Formula; Symmetry; Method; Remark; Energy relative to the P42/nmc phase [meV per atom]
ZrS2; Pa-3; PET-OMAD-S (machine-learned potential); -; 56.99
GeS2; Pa-3; GGA-PBEsol; doubtful: it includes the strain energy of another functional's geometry; 284.1
cubic HfS2; Pa-3; GGA-PBE; -; 14.07
anatase-type ZrO2; -; GGA-PBE; doubtful: it includes the strain energy of another functional's geometry; -29.19